Formula  Space group  System  Method  Result
tantalum tungsten molybdenum nitride TaW2Mo2N5  P-6m2  -  PBE  DOS within ~0.4 eV of EF 0.503 states/eV per atom; polycrystalline shear modulus in the Voigt-Reuss-Hill approximation 168.7 GPa; Young's modulus E in the Hill approximation 436.1 GPa; elastic constant C11 612.3 GPa; elastic constant C12 179.7 GPa; elastic constant C13 221.6 GPa
titanium oxide TiO2  -  (001) slab, ≈9 Å thick, O → S substitution at the outermost O sites  r2SCAN  valence band maximum below the vacuum level 7.48 eV